First-principles data

V$_{2}$CuGa [P4/mmm, No. 123] was studied in GGA-PBEsol, where its lowest Γ-point phonon frequency excluding acoustic modes (imaginary reported as negative) equals 184.7 cm-1, its basal-plane resistivity due to electron-phonon scattering at room temperature equals 14.22 micro-ohm cm, its c-axis ρ$_{e}$-ph at room temperature equals 35.44 micro-ohm cm, its λ$_{ep}$ equals 0.401 and its electronic mean free path ℓ at room temperature equals 5.101 nm. SnCo$_{3}$Ge$_{2}$ [P6/mmm, No. 191] was studied in GGA-PBEsol, where its lowest Γ-point phonon frequency excluding acoustic modes (imaginary reported as negative) equals 93.45 cm-1. Within r²SCAN, LaCoP [I41md] (on the lattice of LaRhP) is found to have a lowest Γ-point phonon frequency excluding acoustic modes (imaginary reported as negative) of 89.29 cm-1. ZrIrCu [Cmcm, No. 63] was studied in SevenNet-0 (machine-learned potential), where its lowest Γ-point phonon frequency excluding acoustic modes (imaginary reported as negative) equals 48.97 cm-1. SrCaO$_{2}$ [P4/mmm, No. 123] (4 GPa) was studied in r²SCAN, where its lowest Γ-point phonon frequency excluding acoustic modes (imaginary reported as negative) equals 155.0 cm-1, its lattice thermal conductivity (κ$_{xx}$ + κ$_{yy}$ + κ$_{zz}$)/3 at room temperature equals 12.49 W/mK, its phonon thermal conductivity perpendicular to the c-axis at room temperature equals 13.13 W/mK, its lattice contribution to the c-axis thermal conductivity at room temperature equals 11.20 W/mK and its isotopically pure lattice thermal conductivity κ$_{pure}$ at room temperature, averaged over x, y and z equals 12.62 W/mK. Ga$_{4}$Al$_{3}$Sb$_{7}$ [R3m, No. 160] was studied in r²SCAN, where its lowest Γ-point phonon frequency excluding acoustic modes (imaginary reported as negative) equals 28.63 cm-1, its lattice thermal conductivity (κ$_{xx}$ + κ$_{yy}$ + κ$_{zz}$)/3 at room temperature equals 32.14 W/mK, its phonon thermal conductivity perpendicular to the c-axis at room temperature equals 36.10 W/mK, its lattice contribution to the c-axis thermal conductivity at room temperature equals 24.21 W/mK and its isotopically pure lattice thermal conductivity κ$_{pure}$ at room temperature, averaged over x, y and z equals 32.83 W/mK. Within PET-MAD-S 1.6 (machine-learned potential), CsInF$_{2}$Cl$_{2}$ [P4/mmm, No. 123] is found to have a lowest Γ-point phonon frequency excluding acoustic modes (imaginary reported as negative) of 45.01 cm-1. MgTaAu2 [I4/mmm] was studied in PET-OMat-S (machine-learned potential), where its lowest Γ-point phonon frequency excluding acoustic modes (imaginary reported as negative) equals 72.91 cm-1. Within SevenNet-l3i5+D3(BJ) (machine-learned potential), rhombohedral ZnIn2S4 [R3m] is found to have a lowest Γ-point phonon frequency excluding acoustic modes (imaginary reported as negative) of 23.75 cm-1. Within r²SCAN, In$_{5}$Ga$_{3}$As$_{8}$ [R3m, No. 160] is found to have a lowest Γ-point phonon frequency excluding acoustic modes (imaginary reported as negative) of 24.72 cm-1, a lattice thermal conductivity (κ$_{xx}$ + κ$_{yy}$ + κ$_{zz}$)/3 at room temperature of 14.30 W/mK, a phonon thermal conductivity perpendicular to the c-axis at room temperature of 15.39 W/mK, a lattice contribution to the c-axis thermal conductivity at room temperature of 12.13 W/mK and an isotopically pure lattice thermal conductivity κ$_{pure}$ at room temperature, averaged over x, y and z of 14.38 W/mK. monoclinic wolframite-type CuWO4 [P2/c] (+1% biaxial strain in the (010) plane) was studied in GGA-PBEsol (remark: not the ground state), where its lowest Γ-point phonon frequency excluding acoustic modes (imaginary reported as negative) equals 96.80 cm-1. Tl$_{2}$SnCd$_{2}$Te$_{4}$ [C2/m, No. 12] was studied in GGA-PBEsol, where its lowest Γ-point phonon frequency excluding acoustic modes (imaginary reported as negative) equals 28.93 cm-1. CaYPt2 [P4/mmm] (+1.5% uniaxial strain along [001], other dimensions held) was studied in PET-OMat-S (machine-learned potential), where its lowest Γ-point phonon frequency excluding acoustic modes (imaginary reported as negative) equals 65.15 cm-1. Within SG4, Sc3Ru2Cd [P4/mmm] is found to have a lowest Γ-point phonon frequency excluding acoustic modes (imaginary reported as negative) of 81.92 cm-1. Al$_{2}$CS [P$\bar{4}$m2, No. 115] was studied in LDA, where its lowest Γ-point phonon frequency excluding acoustic modes (imaginary reported as negative) equals 220.5 cm-1. Within PET-MAD-S 1.6 (machine-learned potential), NbTi2RuN4 [P3m1] is found to have a lowest Γ-point phonon frequency excluding acoustic modes (imaginary reported as negative) of 130.6 cm-1. InGaAl3As5 [Imm2, #44] was studied in r²SCAN, where its lowest Γ-point phonon frequency excluding acoustic modes (imaginary reported as negative) equals 54.45 cm-1, its average ε$_{∞}$ equals 9.473 and its long-wavelength index of refraction (isotropic average) equals 3.078. Within PET-MAD-S 1.6+D3(BJ) (machine-learned potential), stibnite Sb2S3 [Pnma] (+2% uniaxial strain along [001]) is found to have a lowest Γ-point phonon frequency excluding acoustic modes (imaginary reported as negative) of 27.03 cm-1. Within Stillinger-Weber (force field), Zn6S5Te [Cm] (+1% uniaxial strain along [010]) is found to have a lowest Γ-point phonon frequency excluding acoustic modes (imaginary reported as negative) of 72.22 cm-1. Sc4PtIr3 [I4/mmm] was studied in GGA-PBEsol, where its lowest Γ-point phonon frequency excluding acoustic modes (imaginary reported as negative) equals 88.82 cm-1, its basal-plane resistivity due to electron-phonon scattering at room temperature equals 13.01 micro-ohm cm, its c-axis ρ$_{e}$-ph at room temperature equals 3.753 micro-ohm cm, its λ$_{ep}$ equals 0.159 and its electronic mean free path ℓ at room temperature equals 20.57 nm. Within r2SCAN+D3(BJ)-ATM, lithium niobite (LiNbO$_{2}$) (uniaxially strained by -1% along [11$\bar{2}$0]) is found to have a lowest Γ-point phonon frequency excluding acoustic modes (imaginary reported as negative) of 73.85 cm-1, an average ε$_{∞}$ of 8.223 and a long-wavelength index of refraction (isotropic average) of 2.868. Cd$_{2}$In$_{3}$AlO$_{8}$ [R$\bar{3}$m, No. 166] was studied in r²SCAN, where its lowest Γ-point phonon frequency excluding acoustic modes (imaginary reported as negative) equals 91.13 cm-1, its lattice thermal conductivity (κ$_{xx}$ + κ$_{yy}$ + κ$_{zz}$)/3 at room temperature equals 13.06 W/mK, its phonon thermal conductivity perpendicular to the c-axis at room temperature equals 13.56 W/mK, its lattice contribution to the c-axis thermal conductivity at room temperature equals 12.05 W/mK and its isotopically pure lattice thermal conductivity κ$_{pure}$ at room temperature, averaged over x, y and z equals 13.18 W/mK. ZrHfNbN$_{3}$ [P3m1, No. 156] was studied in HSE, where its lowest Γ-point phonon frequency excluding acoustic modes (imaginary reported as negative) equals 125.9 cm-1. MgZr$_{3}$C [Pm$\bar{3}$m, No. 221] was studied in GGA-PBEsol, where its lowest Γ-point phonon frequency excluding acoustic modes (imaginary reported as negative) equals 173.3 cm-1.